| crystal | symmetry | system | theory | remark | result |
|---|---|---|---|---|---|
| Zn3Cu | Pmmm | - | DFT-LDA | - | electronic DOS in a window of about ±0.2 eV centered on the Fermi energy 0.257 states/eV per atom; average band velocity magnitude at EF 10.93 10⁵ m/s |
| Si5CGe4 | R3m | -3% uniaxial strain along [0001], other dimensions held | r2SCAN meta-GGA | - | electronic DOS in a window of about ±0.2 eV centered on the Fermi energy 0.051 states/eV per atom; E(ε) − E(0) 12.50 meV per atom; stress along the uniaxial loading direction (positive for tension) -7.132 GPa |
| NaCa3Zn2 intermetallic | #99 | on the lattice of SrCa3Zn2 | OFR2 | - | electronic DOS in a window of about ±0.2 eV centered on the Fermi energy 0.721 states/eV per atom |
| TaRuRhNi intermetallic | #47 | - | HISS | - | electronic DOS in a window of about ±0.2 eV centered on the Fermi energy 0.331 states/eV per atom; average band velocity magnitude at EF 6.048 10⁵ m/s |
| As2Ga4InSb3 | #160 | +1.5% uniaxial strain along [0001] | MS-PBEl | - | electronic DOS in a window of about ±0.2 eV centered on the Fermi energy 0.026 states/eV per atom |
| Zr2CN | Pmmn | - | DFT-LDA | - | electronic DOS in a window of about ±0.2 eV centered on the Fermi energy 0.215 states/eV per atom |
| TiMoWAl intermetallic | #99 | - | HSE06 hybrid DFT | - | electronic DOS in a window of about ±0.2 eV centered on the Fermi energy 0.353 states/eV per atom; average band velocity magnitude at EF 3.922 10⁵ m/s |
| CuAgSn intermetallic | #129 | on the lattice of CuInSn | DFT (PBEsol) | - | electronic DOS in a window of about ±0.2 eV centered on the Fermi energy 0.431 states/eV per atom; free-carrier plasma energy averaged over all directions 7.474 eV; ab-plane unscreened plasma frequency 7.845 eV; ħω_p,c 6.671 eV; orientationally averaged ρλ figure of merit 9.492 10⁻¹⁶ Ω m²; in-plane ρλ product 8.561 10⁻¹⁶ Ω m² |
| Nb2TiMo intermetallic | #35 | on the lattice of Nb2WMo | SCAN | - | electronic DOS in a window of about ±0.2 eV centered on the Fermi energy 1.256 states/eV per atom; average band velocity magnitude at EF 3.546 10⁵ m/s |
| TiTaMo2 | F-43m | - | vdW-DF3-opt2 | - | electronic DOS in a window of about ±0.2 eV centered on the Fermi energy 1.086 states/eV per atom; average band velocity magnitude at EF 5.227 10⁵ m/s |
| GePt3Ru3Si2 | #189 | - | TASK | - | electronic DOS in a window of about ±0.2 eV centered on the Fermi energy 0.717 states/eV per atom |
| calcium rhodium arsenide (Ca2Rh3As) | #166 | +1% biaxial strain in the (0001) plane | TPSS | - | electronic DOS in a window of about ±0.2 eV centered on the Fermi energy 0.532 states/eV per atom |
| CaCo2SbSi | #107 | -2.4% biaxial strain in the (001) plane | r2SCAN meta-GGA | - | electronic DOS in a window of about ±0.2 eV centered on the Fermi energy 0.399 states/eV per atom; E(ε) − E(0) 10.76 meV per atom; direction-averaged in-plane stress σip (positive for tension) -4.483 GPa |
| SrMg2Y | Fm-3m | - | DFT (PBEsol) | - | electronic DOS in a window of about ±0.2 eV centered on the Fermi energy 1.083 states/eV per atom; average band velocity magnitude at EF 3.125 10⁵ m/s; modulus of rigidity (Hill average) 16.10 GPa; E_VRH 41.12 GPa; C11 39.93 GPa; C12 26.17 GPa |
| HfNbNi intermetallic | #46 | - | vdW-DF3-opt2 | - | electronic DOS in a window of about ±0.2 eV centered on the Fermi energy 1.002 states/eV per atom |
| CrCu5 intermetallic | #123 | - | DFT (PBEsol) | not the ground state; doubtful | electronic DOS in a window of about ±0.2 eV centered on the Fermi energy 0.507 states/eV per atom; modulus of rigidity (Hill average) 66.19 GPa; E_VRH 177.6 GPa; C11 325.8 GPa; C12 88.62 GPa; C13 148.9 GPa |